Calculated properties

crystal, method, remark, result
a-Hf₀.₉Al₀.₁O₁.₉₅/4H-SiC interface, r2SCAN with hybrid band edges, a learned potential made the glass, valence band offset of the semiconductor with respect to the insulator 2.28 eV
Fm-3m NaF(100) covered by P2₁/m Nb₂Se₃(10-1), r2SCAN+rVV10, this method failed a lab check: work of separation, work of separation 0.313 J/m²